DFT results

- O vacancy with 2 added H atoms near the amorphous HfO2/amorphous SiO2 interface, 1.2 Å from interface 1 on the amorphous HfO2 side: HISS (remark: one site in one model; the same calculation in HSE06 missed its lab check) Fermi level above the amorphous HfO2 VBM at which charge states +2 and 0 have equal formation energy 3.95 eV